Al3 As3 Bi1 In1 (Amm2) by SevenNet-l3i5 (machine-learned potential) => K0 50 GPa
Bi2 Ga1 In1 (P-4m2) by r²SCAN => K0 39 GPa
In2Si (Fm-3m) by GGA-PBEsol => K0 51 GPa
Hf2 In1 N1 (R-3m) by PET-OMat-S (machine-learned potential) => K0 138 GPa
Nb2 V1 W3 (P4/mmm) by GGA-PBEsol => K0 253 GPa
As1 Ir1 O4 (C2/c) by MACE-MPA-0 (machine-learned potential) => K0 105 GPa
Cu1 Ni1 Zr4 (I422) by EAM (force field) => K0 119 GPa
Mg5 Sr1 (P6/mmm) by vdW-DF3-opt2 => K0 30 GPa
Ca2 In1 Ir4 Si3 (P-4m2) by r²SCAN => K0 156 GPa
Ge7 S5 Se1 Te1 (R3m) by MACE-MPA-0 (machine-learned potential) => K0 36 GPa
Bi2 S3 (R-3c) by MACE-MPA-0 (machine-learned potential) => K0 37 GPa [observed: Bi2 S3 (Pnma): bulk modulus 36.6 GPa]
In1 N4 Ti1 Zr4 (Cm) by PET-OMAD-S (machine-learned potential) => K0 173 GPa
As3 Ga8 P4 Sb1 (P3m1) by GFN1-xTB (tight binding) => K0 63 GPa
Au9 Mn1 Nb2 (P4/mmm) by GGA-PBEsol => K0 163 GPa
Ba4 Ge3 Si1 (Cm) by GGA-PBEsol => K0 34 GPa
Cu3 Mg1 (Pm-3m), using the Cu3Ag cell parameters by r²SCAN => K0 110 GPa
Co1 Ni6 Pd1 (P-6m2) by PET-OMat-S (machine-learned potential) => K0 194 GPa
Mo2 Nb1 W5 (Cmmm), using the Ta2NbW5 cell parameters by PET-MAD-S 1.6 (machine-learned potential) => K0 188 GPa
SrHOI (C2/m) by SevenNet-l3i5 (machine-learned potential) => K0 21 GPa
Co3 Mo1 Si2 (P4/mmm), using the MoRu3Si2 cell parameters by SevenNet-l3i5 (machine-learned potential) => K0 62 GPa
Cu1 Hf1 Pd1 (I4mm) by SevenNet-l3i5 (machine-learned potential) => K0 154 GPa
S6 Se1 Sn7 (R-3) by PET-MAD-S 1.6 (machine-learned potential) => K0 32 GPa
Fe1 Pd1 Se4 (P21/c) by GGA-PBEsol => K0 122 GPa
Zr3Rh2Pt (P4/mmm) by HSE => K0 176 GPa
N8 Si3 Zr3 (R3) by PET-OMat-S (machine-learned potential) => K0 150 GPa
Cl1 In1 S1 (R3m) by HSE06+D3 => K0 22 GPa
Ge1 Mn1 Rh1 Zr1 (F-43m), using the TiMnRhGe cell parameters by PET-OMat-S+D3(BJ) (machine-learned potential) => K0 333 GPa
C1 Co1 La2 Mg1 (P4/mmm) by HSE => K0 79 GPa
Mg1 Mn1 Rh2 (R-3m) by GGA-PBEsol => K0 166 GPa
Cd1 Mg1 S2 (P4/mmm), using the MgCdSe2 cell parameters by DFT-LDA => K0 46 GPa
Cs1 Ge1 I1 O6 (P312) by r²SCAN => K0 63 GPa
N4 Ta2 Ti1 Zr1 (Pmm2) by PET-OMAD-S (machine-learned potential) => K0 275 GPa